DFT results

formula  system  method  mean bond distance of the stretching bonds [Å]
hydroxylated α-cristobalite SiO2(101) (single silanols, 4.9 OH/nm²)  band of the Si-O stretch of OH bonded to Si (mixed with the bend of OH bonded to Si; motion of the slab's own bonds; 5 modes per cell) at the reacting site before the step O-H* + RuCp2 → O-Ru(C5H5)* + CpH, 1.6 nm² per periodic cell  PBEsol  1.641